First-principles data

Sc2Pd3Sn (space group P-3m1, No. 164); DFT (r2SCAN); ρ × λ (worst axis): 20.6 ×10⁻¹⁶ Ω m²
Co2S3 (space group R-3); hybrid DFT (HSE06); calculated band gap: 0.00 eV
Ti2Se3 (space group C2/c, No. 15); hybrid DFT (HSE06); calculated minimum direct energy gap: 1.17 eV
Hf4Zr3In (space group Immm, No. 71); DFT (r2SCAN); C44: 60.7 GPa; C55: 64.6 GPa; C66: 81.3 GPa
InNb6S8 (space group P-3, No. 147); DFT (r2SCAN); wavelength at the reflectance minimum: 620 nm; reflectance at the dip: 43 %
ZnAl (space group R-3m, No. 166); DFT (r2SCAN); N_3d(EF) of Zn in states/(eV·Zn atom): 0.009; N_3p(EF) of Al in states/(eV·Al atom): 0.24
Rh5Zn4Ga (space group P4/mmm, No. 123); DFT (r2SCAN); electric field gradient Vzz at Ga: -0.94 ×10²¹ V/m²; quadrupole asymmetry parameter for gallium: 0.00; unsigned quadrupole coupling constant (QCC) of Ga: 3.88 MHz; highest Ga NQR frequency: 1.94 MHz
Mg3Rh2Ga3 (space group Cmcm, No. 63); DFT (r2SCAN); plasma energy ħω_p: 4.18 eV; root-mean-square Fermi velocity: 4.99 ×10⁵ m/s; bulk resistivity × electron mean free path: 16.2 ×10⁻¹⁶ Ω m²; lowest free-carrier plasma energy: 3.39 eV; largest intraband plasma frequency: 5.12 eV; resistivity × MFP along the best axis: 14.3 ×10⁻¹⁶ Ω m²
Cu4I2BrCl (space group I-42m, No. 121); r2SCAN+SOC; spin-orbit splitting energy Δ0 of the valence band: 0.18 eV; SOC-induced valence-band spin splitting: 0.00 meV; valence-band spin-splitting coefficient α: 0.07 eV Å; conduction band spin-splitting energy: 0.00 meV
Y2PdAgGa4 (space group Amm2, No. 38); DFT (r2SCAN); CIELAB lightness L*: 78; CIE a*: -1; b* (CIELAB color): 4; C*ab: 4
(H3O)2SnCl6·8H2O (space group P21/c); r2SCAN+rVV10; E_hull: 0.0 meV atom⁻¹; cohesive energy per atom: 3.43 eV per atom; ρ: 1.99 g/cm3; heat of formation with spin-orbit effects included: -1.093 eV per atom
SrAlBi (space group Pnma, No. 62); r2SCAN+rVV10; C44: 14.1 GPa; C55: 18.8 GPa; C66: 33.2 GPa